[r²SCAN+rVV10] Y2PtSe4 in P4/mmm: total magnetic moment per atom = 0.00 μ_B/atom